Calculated properties

compound, symmetry, system, functional, remark, result
Cu2MgGeSe4, I-42m, electrons, HSE06 + spin-orbit coupling, -, absolute Seebeck coefficient S(T = 600 K) at doping level N = 1e+18 cm⁻³ -348 μV/K; absolute Seebeck coefficient S(T = 600 K) at doping level N = 1e+19 cm⁻³ -172 μV/K; absolute Seebeck coefficient S(T = 600 K) at doping level N = 1e+20 cm⁻³ -97 μV/K
monoclinic Ta2PdS6, C2/m, hole-type charge carriers, HSE06 + spin-orbit coupling, -, absolute Seebeck coefficient S(T = 600 K) at doping level N = 1e+18 cm⁻³ 80 μV/K; absolute Seebeck coefficient S(T = 600 K) at doping level N = 1e+19 cm⁻³ 236 μV/K; absolute Seebeck coefficient S(T = 600 K) at doping level N = 1e+20 cm⁻³ 166 μV/K; absolute Seebeck coefficient S(T = 600 K) at doping level N = 1e+21 cm⁻³ 23 μV/K
CsLuCdTe3, Cmcm, holes, r2SCAN + spin-orbit coupling, -, absolute Seebeck coefficient S(T = 600 K) at doping level N = 1e+18 cm⁻³ 522 μV/K; absolute Seebeck coefficient S(T = 600 K) at doping level N = 1e+19 cm⁻³ 327 μV/K; absolute Seebeck coefficient S(T = 600 K) at doping level N = 1e+20 cm⁻³ 153 μV/K; absolute Seebeck coefficient S(T = 600 K) at doping level N = 1e+21 cm⁻³ 41 μV/K
monoclinic Ag2HgSnSe3S, Cm, free carriers (electrons), HSE06 + spin-orbit coupling, -, absolute Seebeck coefficient S(T = 600 K) at doping level N = 1e+18 cm⁻³ -286 μV/K; absolute Seebeck coefficient S(T = 600 K) at doping level N = 1e+19 cm⁻³ -123 μV/K
orthorhombic AgTaO3, Cmcm, holes, HSE06 + spin-orbit coupling, -, absolute Seebeck coefficient S(T = 600 K) at doping level N = 1e+18 cm⁻³ 839 μV/K; absolute Seebeck coefficient S(T = 600 K) at doping level N = 1e+19 cm⁻³ 640 μV/K; absolute Seebeck coefficient S(T = 600 K) at doping level N = 1e+20 cm⁻³ 444 μV/K; absolute Seebeck coefficient S(T = 600 K) at doping level N = 1e+21 cm⁻³ 255 μV/K
half-Heusler TaPtGa, -, free carriers (electrons), HSE06 + spin-orbit coupling, -, absolute Seebeck coefficient S(T = 600 K) at doping level N = 1e+18 cm⁻³ -551 μV/K; absolute Seebeck coefficient S(T = 600 K) at doping level N = 1e+19 cm⁻³ -355 μV/K; absolute Seebeck coefficient S(T = 600 K) at doping level N = 1e+20 cm⁻³ -175 μV/K; absolute Seebeck coefficient S(T = 600 K) at doping level N = 1e+21 cm⁻³ -83 μV/K
MgCdSi2P4, I-4, holes, HSE06 + spin-orbit coupling, -, absolute Seebeck coefficient S(T = 600 K) at doping level N = 1e+18 cm⁻³ 713 μV/K; absolute Seebeck coefficient S(T = 600 K) at doping level N = 1e+19 cm⁻³ 516 μV/K; absolute Seebeck coefficient S(T = 600 K) at doping level N = 1e+20 cm⁻³ 328 μV/K; absolute Seebeck coefficient S(T = 600 K) at doping level N = 1e+21 cm⁻³ 157 μV/K
6-manganese tetraphosphide, -, hole-type charge carriers, r2SCAN + spin-orbit coupling, "The undoped crystal's own electrons and holes change the coefficient by 10 μV/K or more up to 10¹⁸ per cm³ at 600 K and up to 10¹⁹ at 900 K, and the second set's often at heavier doping and lower temperature too. Those values hang on the gap, and on giving electrons and holes the same relaxation time. r2SCAN usually makes a gap too narrow. HSE06 gives these bands a gap of 1.61 eV", absolute Seebeck coefficient S(T = 600 K) at doping level N = 1e+18 cm⁻³ 519 μV/K; absolute Seebeck coefficient S(T = 600 K) at doping level N = 1e+19 cm⁻³ 484 μV/K; absolute Seebeck coefficient S(T = 600 K) at doping level N = 1e+20 cm⁻³ 297 μV/K; absolute Seebeck coefficient S(T = 600 K) at doping level N = 1e+21 cm⁻³ 153 μV/K